strained cells' stresses (r2SCAN+rVV10) gives monoclinic Bi2ScS4Cl (C2/m) a longitudinal modulus, as AMSET was given it of 88 GPa.

DD-r2SCANH with spin-orbit coupling gives tetragonal Ti3GeO8 (I-42m) an excess of the least direct gap over the band gap by DD-r2SCANH of 0.06 eV.